Calculated properties

tetragonal ZnCo2Y2 [No. 127], Al_Zn, 1 in 6 / HSE (remark: doubtful: it relaxed to a cell whose proportions differ from the given one's by over 8%) / density of states within about 0.4 eV of the Fermi level 0.403 states/eV per atom / spin polarisation near the Fermi level 4.98 % / net spin moment of the cell 9.783 μB / largest spin moment on one atom 1.733 μB
monoclinic Nb2HfSnS8 [No. 10], neutral Sn_Nb (site 1 of 2), 24-atom cell, from the pure elements / r²SCAN+D3(BJ)-ATM / formation energy 2.04 eV
monoclinic Al3In2PAs4 [No. 8] / GGA-PBEsol / formation energy -0.35 eV/atom
Pd9AgBi2 [P4/mmm], neutral Pd-on-Bi antisite, 24-atom cell / HSE / density of states within about 0.4 eV of the Fermi level 0.600 states/eV per atom
ScInAl, (11-20) film, about 14 Å thick, with Cd for the outermost Al / optB88-vdW / work function 4.50 eV
cubic AlPd7 [No. 225], neutral Vac_Pd (next to 12 Pd), 32-atom cell / GGA-PBEsol / density of states within about 0.4 eV of the Fermi level 1.125 states/eV per atom
rhombohedral MoTa4SSe9 [No. 160], neutral S_Se (site 1 of 9), 45-atom cell / r²SCAN+D3(BJ)-ATM+SOC / density of states within about 0.4 eV of the Fermi level 0.497 states/eV per atom
NaFe2BiO6 [R3], neutral Fe vacancy (site 1 of 2), 40-atom cell, from the pure elements / GGA-PBEsol / formation energy 3.95 eV
orthorhombic NiCoB2 [No. 26] / HSE / transverse speed of sound in a polycrystal 4.259 km/s / elastic Debye temperature 719.5 K
tetragonal ZnIr3Fe2 [No. 123], (110) surface, 5.7 Å film / LDA / work function 4.86 eV
chalcopyrite CuBSe2 [No. 122], Ti_Cu, 1 in 8 / HSE (remark: doubtful: the moment doesn't fit the electron count, so bands are partly filled on this k-mesh) / calculated widest gap near the Fermi level 1.403 eV / calculated gap between filled and empty levels 0.000 eV / net spin moment of the cell 2.75 μB / largest spin moment on one atom 1.698 μB
Ti3Co2 [P4/mmm] / MEAM (force field) / shear modulus (Hill average) 84.82 GPa / Young's modulus (Hill average) 215.0 GPa / elastic constant C11 289.3 GPa / elastic constant C12 66.26 GPa / elastic constant C13 120.4 GPa / elastic constant C33 198.9 GPa
trigonal Mg2K2Si2O7 [No. 162] / r²SCAN / formation energy -2.82 eV/atom
triclinic Cu2Au10Ca [No. 2], neutral N_i, 26-atom cell, from the pure elements / PET-OMat-S (machine-learned potential) / formation energy 2.19 eV
orthorhombic SnVS4 [No. 74], neutral Sn_V, 36-atom cell / r²SCAN / density of states within about 0.4 eV of the Fermi level 0.301 states/eV per atom / spin polarisation near the Fermi level 76.74 % / net spin moment of the cell 5.001 μB / largest spin moment on one atom 1.338 μB
orthorhombic ZnBaO2 [No. 33], (100) surface, 6.3 Å film / r²SCAN / ionization energy 3.33 eV
monoclinic LaAsP [No. 14] / PET-OMAD-S (machine-learned potential) / formation energy -1.04 eV/atom
tetragonal InZn2AuLa [No. 119] / r²SCAN / lattice constant a 4.412 Å / lattice constant c 11.01 Å
monoclinic PtSn2NbSe8 [No. 10] / HSE06+D3(BJ) / calculated band gap 0.00 eV
trigonal Ga2AgAu2Sc [No. 164], Zr_Sc, 1 in 6 / GGA-PBEsol / substitution energy 0.48 eV
monoclinic InKGe2O6 [No. 15], (001) surface, 10.9 Å film / HISS / calculated smallest direct gap 4.053 eV
Sc4RhPd2Ag [R-3m], (10-10) surface, 6.7 Å film / r²SCAN / mean distance to the nearest neighbour 2.677 Å / distance between the film's outermost nuclei 5.503 Å / shortest distance between two atoms 2.575 Å
tetragonal Al2In5As7 [No. 119], Cd_In (site 3 of 3), 1 in 10 / r²SCAN (remark: doubtful: the moment doesn't fit the electron count, so bands are partly filled on this k-mesh) / net spin moment of the cell 0.524 μB / largest spin moment on one atom 0.067 μB
TaFe2Al [P4/mmm], neutral Ta-on-Al antisite, 32-atom cell / LDA (remark: doubtful) / net spin moment of the cell 0.008 μB
orthorhombic Ir13Fe3 [No. 38], neutral Fe_Ir (site 3 of 7), 32-atom cell / r²SCAN+rVV10 / density of states within about 0.4 eV of the Fermi level 0.877 states/eV per atom / spin polarisation near the Fermi level 0.95 % / net spin moment of the cell 23.91 μB / largest spin moment on one atom 3.322 μB
WAl5 [P6322], Pb substituting for Al (site 1 of 3), 1 in 40 / r²SCAN / lattice constant a 4.906 Å / lattice constant c 8.859 Å / mean distance from the doped site to its 12 nearest neighbours 2.886 Å / change in volume per atom 1.841 %
Sb2Te3, S_Te (3-fold site) in a sheet, 1 in 36 / HISS / calculated widest gap near the Fermi level 1.154 eV / calculated gap between filled and empty levels 1.154 eV
tetragonal Fe2SrBaO6 [No. 123], neutral Vac_Sr, 40-atom cell / HSEsol / net spin moment of the cell 30 μB / largest spin moment on one atom 3.603 μB
trigonal Sn3TiS8 [No. 156], I_S (site 7 of 8), 1 in 24 / r²SCAN+rVV10 (remark: doubtful) / net spin moment of the cell 0.350 μB / largest spin moment on one atom 0.085 μB
rhombohedral SnZnO3 [No. 155], neutral Zn_i, 40-atom cell, from the pure elements / HSE (remark: doubtful: it includes the strain energy of another functional's geometry) / formation energy 4.06 eV
tetragonal InFeSc2 [No. 123] / TASK / density of states within about 0.2 eV of the Fermi level 0.289 states/eV per atom / mean Fermi velocity 5.514 10⁵ m/s
tetragonal Al3FeSc12 [No. 123], neutral Fe_Sc (site 2 of 5), 32-atom cell / GGA-PBEsol (remark: doubtful) / net spin moment of the cell 3.814 μB